Simulation summary

Crystal; System; Method; Mean Born effective charge of Nd [e]; Mean Born effective charge of Zr [e]; Mean Born effective charge of O [e]
vacancy-compensated Nd-doped ZrO₂ (monoclinic, P21/c) with 6.25% Nd on cation sites and 1.56% vacancies on O sites; clamped to the polar phase's (001) plane at 0% biaxial strain, in its own lowest orientation, one quasi-random Zr30Nd2O63 cell; r²SCAN+rVV10; 4.17; 5.28; -2.64